half-Heusler TiRhSb (space group F-43m) by hybrid DFT (HSE06) => electronic permittivity 15.9, refractive index 3.99, birefringence 0.000, reflectance below the gap 0.359, electronic polarisability 11.3 Å³ per formula unit